According to N12-SX, AgCuIn2Te4 (silver copper indium telluride) in I-42m has a computed band gap E_g of 0.67 eV.